DFT results

GGA-PBEsol gives Pb3GeS4 [Amm2] (using the Pb3SnS4 cell parameters) (remark: doubtful) a mean electronic dielectric constant ε∞ of 15.96 and a polarization-averaged long-wavelength refractive index of 3.995.
AK13 gives LiO2Cl [Cmcm] a mean electronic dielectric constant ε∞ of 2.314 and a polarization-averaged long-wavelength refractive index of 1.521.
r2SCAN+D3(BJ) predicts that Sr2ZnO3 [Pnma] has a mean electronic dielectric constant ε∞ of 3.774 and a polarization-averaged long-wavelength refractive index of 1.943.
GGA-PBEsol gives orthorhombic magnesium germanium nitride [Pna21] a mean electronic dielectric constant ε∞ of 5.056 and a polarization-averaged long-wavelength refractive index of 2.248.
r2SCAN+D3(BJ) predicts that NaLiBF5 [C2/c] has a mean electronic dielectric constant ε∞ of 1.770 and a polarization-averaged long-wavelength refractive index of 1.330.
SOGGA gives LiCuAl2O4 [R-3m] (1:1 superlattice) a mean electronic dielectric constant ε∞ of 4.357 and a polarization-averaged long-wavelength refractive index of 2.087.
GGA-PBEsol gives Ba2PdSe [R-3m] (remark: doubtful) a mean electronic dielectric constant ε∞ of 9.353, an orientation-averaged phonon thermal conductivity at room temperature of 2.865 W/(m K), a phonon thermal conductivity perpendicular to the c-axis at room temperature of 2.708 W/(m K), a κL along the c axis at room temperature of 3.179 W/(m K), a Tr(κL)/3 at room temperature with zero isotopic mass variance of 2.913 W/(m K) and a polarization-averaged long-wavelength refractive index of 3.058.
r²SCAN predicts that ordered FrKBr0.5Cl1.5 [Pm] has a mean electronic dielectric constant ε∞ of 2.420 and a polarization-averaged long-wavelength refractive index of 1.556.